Calculations on vanadium monoxide (VO) in R-3m, rhombohedral (initially C2/m) with revTPSS yield a density of states within about 0.4 eV of the Fermi level of 0.660 states/eV per atom and an energy relative to the R-3m structure of 0.06 meV/atom.
With r²SCAN+D3(BJ)-ATM, we obtain for Ta2MoWSi2C6 in Cm a density of states within about 0.4 eV of the Fermi level of 0.375 states/eV per atom.
With PBEsol+SOC, we obtain for UGe<sub>3</sub> in Pm-3m, cubic a density of states within about 0.4 eV of the Fermi level of 1.058 states/eV per atom.
Calculations on Nb<sub>6</sub>Fe<sub>7</sub> in R-3m, rhombohedral (at the lattice parameters of Nb<sub>6</sub>V<sub>7</sub>) with GGA-PBEsol yield a density of states within about 0.4 eV of the Fermi level of 1.227 states/eV per atom, a spin polarisation near the Fermi level of -3.11 % and a largest spin moment on one atom of 1.928 μB.
With HSE, we obtain for V<sub>3</sub>MoC<sub>4</sub> in P4/mmm, tetragonal a density of states within about 0.4 eV of the Fermi level of 0.428 states/eV per atom.
Calculations on Y<sub>5</sub>ZrZn<sub>6</sub> in Immm, orthorhombic with r²SCAN+D3(BJ) yield a density of states within about 0.4 eV of the Fermi level of 0.773 states/eV per atom.
With GGA-PBEsol, we obtain for Ni5Te8 in C2/m a density of states within about 0.4 eV of the Fermi level of 0.595 states/eV per atom.
With r²SCAN, we obtain for ordered Hf<sub>2.5</sub>Zr<sub>0.5</sub>Se<sub>4</sub> in P1, triclinic (uniaxial [001] strain of +1%) a density of states within about 0.4 eV of the Fermi level of 0.455 states/eV per atom, an energy relative to the unstrained cell of 0.771 meV/atom and a uniaxial stress, positive in tension of 1.086 GPa.
With revTPSS, we obtain for InSnBi in Pnma, orthorhombic (+1.5% (010) biaxial strain, out-of-plane dimension fixed) a density of states within about 0.4 eV of the Fermi level of 0.549 states/eV per atom.
Calculations on In<sub>5</sub>Ga<sub>2</sub>NSb<sub>6</sub> in R3m, rhombohedral with r²SCAN yield a density of states within about 0.4 eV of the Fermi level of 0.122 states/eV per atom.
Calculations on ordered ScZr<sub>3</sub>As<sub>0.5</sub>P<sub>1.5</sub> in Amm2, orthorhombic with GGA-PBEsol yield a density of states within about 0.4 eV of the Fermi level of 0.589 states/eV per atom.
Calculations on La<sub>4</sub>GeAsSe<sub>2</sub> in Cmmm, orthorhombic with r²SCAN yield a density of states within about 0.4 eV of the Fermi level of 0.321 states/eV per atom and an energy relative to the P2/m order of 9.982 meV/atom.
Calculations on La<sub>2</sub>BiTe in Cmme, orthorhombic ((001) biaxial strain, ε = +1.5%) with r²SCAN yield a density of states within about 0.4 eV of the Fermi level of 0.537 states/eV per atom, an energy relative to the unstrained cell of 4.840 meV/atom and a mean in-plane stress, positive in tension of 1.405 GPa.
Calculations on RuCoNi<sub>2</sub>Si<sub>8</sub> in R-3m, rhombohedral (P = 12 GPa) with GGA-PBEsol yield a density of states within about 0.4 eV of the Fermi level of 0.242 states/eV per atom.
With r²SCAN+D3(BJ), we obtain for C7H6N2S8 in C2 (remark: doubtful: a missing or small moment may come from starting with too little spin, or none) a density of states within about 0.4 eV of the Fermi level of 0.119 states/eV per atom.
Calculations on Mn<sub>2</sub>Rh<sub>5</sub>Cu in I4/mmm, tetragonal (P = 12 GPa) with GGA-PBEsol (remark: not the ground state) yield a density of states within about 0.4 eV of the Fermi level of 1.191 states/eV per atom and a largest spin moment on one atom of 2.741 μB.
With DFT-LDA, we obtain for Nb<sub>3</sub>VSe<sub>10</sub> in Pm, monoclinic a density of states within about 0.4 eV of the Fermi level of 0.256 states/eV per atom.
With DFT-LDA, we obtain for Ga2AlNAs2 in P3m1 (on the lattice of Ga2AlNP2) a density of states within about 0.4 eV of the Fermi level of 0.083 states/eV per atom.
With GGA-PBEsol, we obtain for Sc<sub>4</sub>SbS<sub>2</sub> in Cmcm, orthorhombic ((001) biaxial strain, ε = -1.5%) a density of states within about 0.4 eV of the Fermi level of 0.577 states/eV per atom, an energy relative to the unstrained cell of 3.911 meV/atom and a mean in-plane stress, positive in tension of -2.176 GPa.
With rev-vdW-DF2, we obtain for V5S4Se6 in P3m1 (on the lattice of Sn5S4Se6) a density of states within about 0.4 eV of the Fermi level of 1.056 states/eV per atom, a spin polarisation near the Fermi level of 78.88 % and a largest spin moment on one atom of 1.444 μB.
With GGA-PBEsol, we obtain for Pt<sub>7</sub>Ni in I4/mmm, tetragonal (remark: not the ground state) a density of states within about 0.4 eV of the Fermi level of 1.562 states/eV per atom, a largest spin moment on one atom of 0.585 μB and a highest zone-centre vibration of the computed cell of 214.1 cm⁻¹.
Calculations on Ni8Sn3 in C2/m with MS0 yield a density of states within about 0.4 eV of the Fermi level of 0.927 states/eV per atom.
With GGA-PBEsol, we obtain for Al6Cu2CoIr in P-3m1 (P-3m1 chemical order, 0% hetero-pairs) a density of states within about 0.4 eV of the Fermi level of 0.291 states/eV per atom and an energy relative to the P3m1 order of -1.472 meV/atom.
Calculations on ordered Co<sub>2</sub>Si<sub>0.5</sub>Ge<sub>0.5</sub> in Pmc2<sub>1</sub>, orthorhombic with GGA-PBEsol yield a density of states within about 0.4 eV of the Fermi level of 1.061 states/eV per atom, a spin polarisation near the Fermi level of -7.68 %, a shear modulus (Hill average) of 106.2 GPa, a Young's modulus (Hill average) of 276.6 GPa, a largest spin moment on one atom of 0.387 μB and a Poisson's ratio (Hill average) of 0.302.
Calculations on CrPd<sub>4</sub>Au<sub>3</sub> in I4/mmm, tetragonal (alternating spin-up and spin-down (110) planes) with r²SCAN yield a density of states within about 0.4 eV of the Fermi level of 0.711 states/eV per atom and a largest spin moment on one atom of 3.522 μB.
Calculations on W5MoN6 in P3m1 (-1% biaxial strain in the (0001) plane) with WC yield a density of states within about 0.4 eV of the Fermi level of 0.657 states/eV per atom.
Calculations on ZrB12 in Fm-3m (-1% biaxial strain in the (001) plane) with HSE yield a density of states within about 0.4 eV of the Fermi level of 0.085 states/eV per atom, an energy relative to the unstrained cell of 2.729 meV/atom and a mean in-plane stress, positive in tension of -5.762 GPa.
With GGA-PBEsol, we obtain for HfPdAu<sub>6</sub> in C2/m, monoclinic (C2/m ordered phase, 50% dissimilar pairs) a density of states within about 0.4 eV of the Fermi level of 0.425 states/eV per atom.
Calculations on MnFePtCo in Imm2, orthorhombic with GGA-PBEsol yield a density of states within about 0.4 eV of the Fermi level of 1.326 states/eV per atom and a largest spin moment on one atom of 2.514 μB.
With rev-vdW-DF2, we obtain for ZrV3Se8 in R-3m a density of states within about 0.4 eV of the Fermi level of 0.619 states/eV per atom, a spin polarisation near the Fermi level of 39.26 % and a largest spin moment on one atom of 0.944 μB.
With revTPSS, we obtain for Sn<sub>6</sub>S<sub>5</sub> in C2/m, monoclinic a density of states within about 0.4 eV of the Fermi level of 0.274 states/eV per atom.
With BEEF-vdW, we obtain for FeAu<sub>2</sub>In in Pmmm, orthorhombic (uniaxial [100] strain of +3%) a density of states within about 0.4 eV of the Fermi level of 0.628 states/eV per atom and a largest spin moment on one atom of 2.606 μB.